Simulation summary

gallium aluminum nitride (GaAl3N4) (#12), (001) in-plane biaxial strain of -1.5% by r2SCAN -> volume 8 Å^3/atom